Simulation summary

PBE run on cubic NbNi₄Ga₃ (space group Im3̄m, no. 229) finished: magnetic moment = 0.00 Bohr magnetons per atom
an optimally tuned hybrid (PBE-based) run on monoclinic NaYCdO₃ (space group C2/m, no. 12) finished: tuned percentage of short-range HF exchange = 24.5 %, mean-square spread of the Wannier orbital chosen for optimal tuning = 1.23 Å²